Simulation summary

Task: estimate the r²SCAN+rVV10 result for a hole trapped by its own lattice distortion in ordered Hg0.75Cd0.25S in I-42m (remark: no self-trapped carrier was found).
Answer: polaron binding energy 0.00 eV

Task: estimate the DFT (r2SCAN) result for a hole trapped by its own lattice distortion in MoLa2O6 in I41/acd.
Answer: polaron binding energy 0.57 eV, E_t − E_v 1.66 eV, strain energy of the distorted lattice 1.09 eV and barrier height for site-to-site hopping 0.03 eV

Task: estimate the r²SCAN+rVV10 result for a hole trapped by its own lattice distortion in Ba2P2Se6 in P21/c.
Answer: polaron binding energy 0.04 eV, E_t − E_v 0.36 eV and strain energy of the distorted lattice 0.32 eV

Q: What does DFT (r2SCAN) give for electron self-trapping in hexagonal Ga2S3 (remark: no self-trapped carrier was found)?
A: The polaron binding energy is 0.00 eV.

Task: estimate the DFT (r2SCAN) result for a hole trapped by its own lattice distortion in Li2GeO3 in Cmc21.
Answer: polaron binding energy 0.90 eV, E_t − E_v 2.36 eV, strain energy of the distorted lattice 1.46 eV and barrier height for site-to-site hopping 0.23 eV

Q: What does DFT (r2SCAN) give for a hole trapped by its own lattice distortion in AlGaO3 in R32?
A: The polaron binding energy is 0.76 eV, the E_t − E_v is 2.20 eV, the strain energy of the distorted lattice is 1.44 eV and the barrier height for site-to-site hopping is 0.36 eV.

Q: What does DFT (r2SCAN) give for a hole trapped by its own lattice distortion in HfCu2Se3 in C2/m (remark: no self-trapped carrier was found)?
A: The polaron binding energy is 0.00 eV.

Q: What does DFT (r2SCAN) give for a hole trapped by its own lattice distortion in AgSbF6 in Ia-3?
A: The polaron binding energy is 0.94 eV, the E_t − E_v is 2.00 eV, the strain energy of the distorted lattice is 1.06 eV and the barrier height for site-to-site hopping is 0.25 eV.

Task: estimate the DFT (r2SCAN) result for electron self-trapping in SnHfSi2O7 in C2.
Answer: polaron binding energy 1.31 eV, trap level below the conduction band edge 2.72 eV, strain energy of the distorted lattice 1.37 eV and barrier height for site-to-site hopping 0.52 eV

Q: What does r²SCAN+rVV10 give for a hole trapped by its own lattice distortion in SnCdCu2Te3S in Cm (remark: no self-trapped carrier was found)?
A: The polaron binding energy is 0.00 eV.

Q: What does r²SCAN+rVV10 give for a hole trapped by its own lattice distortion in BiMgSr2Sb in Cmc21 (remark: no self-trapped carrier was found)?
A: The polaron binding energy is 0.00 eV.

Q: What does DFT (r2SCAN) give for electron self-trapping in Al2Ru in Fddd (remark: no self-trapped carrier was found)?
A: The polaron binding energy is 0.00 eV.

Task: estimate the DFT (r2SCAN) result for a self-trapped hole in Ca6GaN5 in P63/mcm.
Answer: polaron binding energy 0.24 eV, E_t − E_v 0.68 eV and strain energy of the distorted lattice 0.44 eV

Q: What does DFT (r2SCAN) give for a hole trapped by its own lattice distortion in Ag5KS3 in P-62c (remark: no self-trapped carrier was found)?
A: The polaron binding energy is 0.00 eV.

Task: estimate the r²SCAN+rVV10 result for a self-trapped electron in Cd3BeSe4 in P-43m (remark: no self-trapped carrier was found).
Answer: polaron binding energy 0.00 eV

Task: estimate the r²SCAN+rVV10 result for electron self-trapping in K2TeI6 in P21/c.
Answer: polaron binding energy 0.26 eV, trap level below the conduction band edge 0.94 eV and strain energy of the distorted lattice 0.68 eV

Task: estimate the r²SCAN+rVV10 result for a hole trapped by its own lattice distortion in TlGeS2 in Pnma.
Answer: polaron binding energy 0.23 eV, E_t − E_v 1.18 eV, strain energy of the distorted lattice 0.95 eV and barrier height for site-to-site hopping 0.10 eV

Task: estimate the DFT (r2SCAN) result for a hole trapped by its own lattice distortion in HfLiRbS3 in Cmcm.
Answer: polaron binding energy 0.05 eV, E_t − E_v 1.13 eV and strain energy of the distorted lattice 1.08 eV

Task: estimate the r²SCAN+rVV10 result for a self-trapped electron in Ag2In2TeSe3 in C2 (remark: no self-trapped carrier was found).
Answer: polaron binding energy 0.00 eV

Q: What does r²SCAN+rVV10 give for a self-trapped hole in C5H5AgClN3O3 in P21212?
A: The polaron binding energy is 0.68 eV, the E_t − E_v is 1.54 eV, the strain energy of the distorted lattice is 0.86 eV and the barrier height for site-to-site hopping is 0.31 eV.

Q: What does DFT (r2SCAN) give for a hole trapped by its own lattice distortion in La2SiO5 in C2/c?
A: The polaron binding energy is 0.63 eV, the E_t − E_v is 1.90 eV, the strain energy of the distorted lattice is 1.27 eV and the barrier height for site-to-site hopping is 0.30 eV.

Task: estimate the DFT (r2SCAN) result for a hole trapped by its own lattice distortion in Pb5O8S in P21/c.
Answer: polaron binding energy 0.41 eV, E_t − E_v 1.48 eV, strain energy of the distorted lattice 1.07 eV and barrier height for site-to-site hopping 0.28 eV

Task: estimate the DFT (r2SCAN) result for electron self-trapping in Ga2SiSe in I-42d (remark: no self-trapped carrier was found).
Answer: polaron binding energy 0.00 eV

Q: What does r²SCAN+rVV10 give for electron self-trapping in HfBa2Se2S2 in I4/mmm (remark: no self-trapped carrier was found)?
A: The polaron binding energy is 0.00 eV.

Task: estimate the DFT (r2SCAN) result for electron self-trapping in WY2O6 in P212121.
Answer: polaron binding energy 0.71 eV, trap level below the conduction band edge 1.66 eV, strain energy of the distorted lattice 0.95 eV and barrier height for site-to-site hopping 0.18 eV

Q: What does DFT (r2SCAN) give for electron self-trapping in SnMgAg2S4 in P-42m (remark: no self-trapped carrier was found)?
A: The polaron binding energy is 0.00 eV.

Task: estimate the DFT (r2SCAN) result for a hole trapped by its own lattice distortion in kesterite SnZnCu2S4 (remark: no self-trapped carrier was found).
Answer: polaron binding energy 0.00 eV

Task: estimate the DFT (r2SCAN) result for a hole trapped by its own lattice distortion in MgCaSe2 in R-3m (remark: no self-trapped carrier was found).
Answer: polaron binding energy 0.00 eV

Q: What does DFT (r2SCAN) give for a self-trapped electron in Cu2MgSiSe3S in Cm (remark: no self-trapped carrier was found)?
A: The polaron binding energy is 0.00 eV.

Q: What does DFT (r2SCAN) give for a hole trapped by its own lattice distortion in Ga6Ba2O11 in Pnnm?
A: The polaron binding energy is 0.99 eV, the E_t − E_v is 2.23 eV and the strain energy of the distorted lattice is 1.24 eV.

Task: estimate the DFT (r2SCAN) result for a hole trapped by its own lattice distortion in AlCa3N3 in P21/c.
Answer: polaron binding energy 0.31 eV, E_t − E_v 0.87 eV, strain energy of the distorted lattice 0.56 eV and barrier height for site-to-site hopping 0.12 eV

Task: estimate the r²SCAN+rVV10 result for electron self-trapping in C10H8Dy2N4O14S in C2/c (remark: the carrier may be free).
Answer: polaron binding energy 0.75 eV, trap level below the conduction band edge 1.65 eV and strain energy of the distorted lattice 0.90 eV